Au substituting for Ta in NiTa2O6 [P42/mnm] (1 in 8) was studied in PBEsol, where its net spin moment of the cell equals 8 μB and its largest spin moment on one atom equals 1.557 μB.
Within SCAN0, a neutral Se vacancy (site 2 of 5) in K2Y4Cu4Se9 [C2/m] (38-atom cell) is found to have a theoretical widest gap near the Fermi level of 2.508 eV and a theoretical gap between filled and empty levels of 2.508 eV.
Within PBEsol, a neutral Ga vacancy in Sr3TaGa2O9 [P-3m1] (30-atom cell) is found to have a density of states within about 0.4 eV of the Fermi level of 0.742 states/eV per atom.
Within PBEsol, Ru substituting for Pt (11-fold site) in Pt2Si [P31m] (1 in 18) is found to have a density of states within about 0.4 eV of the Fermi level of 0.289 states/eV per atom.
Within vdW-DF3-opt2, monoclinic Au$_{4}$HfSc [C2/m, #12] (remark: doubtful: it includes the strain energy of another functional's geometry) is found to have a formation energy of -0.76 eV/atom.
Within r2SCAN, substitutional Ag on the Ir site (AgIr) in monoclinic IrY$_{2}$Si [C2, #5] (on 1 of 7 sublattice sites) is found to have a substitution energy of 1.48 eV.
monoclinic MnMgF$_{4}$(1 1 0) surface [C2/c, #15] (film 9.2 angstroms in thickness) was studied in WC, where its theoretical band gap equals 2.89 eV.
A substitutional Ta dopant (TaPd) in fcc Pd (6.25% Ta doping) was studied in PBEsol+SOC, where its density of states within about 0.4 eV of the Fermi level equals 1.260 states/eV per atom.
Substitutional Cu on the Ni site (CuNi) in wolframite WNiO$_{4}$ (on 1 of 4 sublattice sites) was studied in vdW-DF, where its net spin moment of the cell equals 5 μB and its largest spin moment on one atom equals 1.478 μB.
The (110) surface of Ti2WNi [P4/mmm] (8.8 Å film) was studied in r2SCAN, where its work function equals 4.43 eV.
tetragonal InAgMg$_{2}$Se$_{4}$ [I$\bar{4}$2m, #121] was studied in r2SCAN, where its hole mass (harmonic mean over directions) equals 0.443 m_e, its shear modulus (Hill average) equals 15.60 GPa, its Young's modulus (Hill average) equals 42.42 GPa, its elastic constant C11 equals 63.85 GPa, its elastic constant C12 equals 45.29 GPa and its elastic constant C13 equals 44.39 GPa.
The (100) surface of CsRbH2Cl4 [I422] (10.7 Å film) was studied in SG4 (remark: doubtful: it includes the strain energy of another functional's geometry), where its surface energy equals 0.08 J/m2.